Simulation summary

HSE06 at r2SCAN's lattice predicts that the (N_C–Hᵢ) defect complex in 3C-SiC (F-43m) (3C polytype, charge 0, C2v symmetry, local vibrational mode: the 2nd highest of 4) has a harmonic frequency ω of 1474 1/cm.